DFT results

a Ga vacancy with added 3 H near the interface of amorphous Al2O3 on amorphous InGaZnO4, 2.2 Å into the amorphous InGaZnO4 from interface 1; HISS (remark: one site in one model; shallow levels aren't counted; the passivant doesn't stay bonded at the defect; the defect moves or rebonds away from this site; includes a wider rearrangement of the stack; a more oxidized form may be more stable; its depth differs with its charge); preferred charge state for a Fermi level at the valence band top of amorphous InGaZnO$_4$: 4 e; stable charge state with the Fermi level at the conduction band minimum of a-InGaZnO$_4$: 0.00 e
bare tetragonal W$_2$N(001), of the β-Mo$_2$N type, ordered monolayer of the amine C18H39N (R-NH2 → RNH2*, R = octadecyl), 5.46 molecules/nm², 1 per cell; r²SCAN+rVV10 on rev-vdW-DF2 geometries (remark: this kind of calculation missed its lab check; such changes were mostly too negative); work function change upon coating: -2.50 eV
atomic Cl coadsorbed with a pre-existing N(CH$_3$)$_2$ adlayer (3.9 nm⁻²) on Si-terminated NbSi$_2$(10$\bar{1}$2), 1.53 nm² surface supercell; rev-vdW-DF2 (remark: this method missed its lab check on clean surfaces; the surface itself rearranges); adsorption energy ΔE$_{ads}$ (exothermic negative): -3.65 eV; ΔΔE_ads vs. clean surface (positive = weaker binding): 0.08 eV
interstitial H near the interface of amorphous Al2O3 on monolayer WSe2, 4.8 Å into the amorphous Al2O3 from interface 1, bonded to 1 O at charge +1, bonded to 2 Al at charge -1; HSE06+D3(BJ) (remark: one site in one model; includes a wider rearrangement of the stack; its depth differs with its charge; this method missed its lab check; includes rebonding); ΔQ (+1/-1): 10.7 amu^½ Å